crystal & space group & system & theory & remark & result \\
\hline
CuAu-ordered Al₀.₅Ga₀.₅N & P4̄m2 & - & GGA-PBE & - & density 4.624 g/cc; ⟨dNN⟩ 1.923 Å; lattice parameter a 3.168 Å; lattice parameter c 4.462 Å; mean distance d_avg of the 4 nearest atoms from the N site 1.938 Å \\
SbSe₅Ta & I4mm & - & GGA-PBE & doubtful: it includes the strain energy of another functional's geometry & heat of formation 0.02 eV atom⁻¹ \\
double perovskite Ba₂MoO₆Zn & - & - & r2SCAN meta-GGA & - & lowest optical phonon frequency at Γ (imaginary shown as negative) 119.8 cm^-1 \\
AgAu₂Pt₃ & C2 & +1.6% biaxial strain in the (001) plane & GGA-PBEsol & - & electronic density of states near the Fermi level (within about 0.2 eV) 0.743 states/eV per atom; strain energy 6.491 meV per atom; mean in-plane stress (negative in compression) 4.103 GPa \\
TaNbC2 & R-3m & +1.2% biaxial strain in the (0001) plane & GGA-PBE & - & lattice parameter a 3.206 Å; lattice parameter c 15.40 Å; density 10.82 g/cc; ⟨dNN⟩ 2.247 Å; shortest Ta–neighbor distance in the first coordination shell 2.242 Å; longest Ta bond length in the first coordination shell 2.242 Å \\
Ge₃Si₂Sn & Cm & Cm order & PET-OMAD-S (machine-learned potential) & - & heat of formation 0.05 eV atom⁻¹ \\
GeSi₂ & P3m1 & +2% uniaxial strain along [0001], other dimensions held & GGA-PBEsol & - & theoretical smallest direct gap 1.191 eV \\
layered Li₂MnO₃ & C2/m & +1.5% uniaxial strain along [100] & RPBE & not the ground state & net magnetization 0.50 μB/atom \\
Al₂Ni & Fm3̄m & - & PET-OMat-S (machine-learned potential) & - & lowest optical phonon frequency at Γ (imaginary shown as negative) 270.5 cm^-1 \\
Ag₉InSbSn & P4mm & - & r2SCAN+rVV10 & - & electronic density of states near the Fermi level (within about 0.4 eV) 0.298 states/eV per atom \\
As₄BaCo₂ & Fddd & - & GGA-PBE & - & atomic volume 21.4 Å^3/atom \\
Al₂O₆SrZr & R32 & - & SevenNet-0+D3(BJ) (machine-learned potential) & without LO-TO splitting & highest-frequency Γ mode without LO–TO splitting 804 cm^-1 \\